Simulation summary

| Compound | Case | Theory | d_min(Hf_ads-Pd_surf) [Å] |
|---|---|---|---|
| tetrakis(dimethylamido)hafnium adsorbed on bare Pd(111) | coverage 0.95 per nm², intact | vdW-DF2 | 2.89 |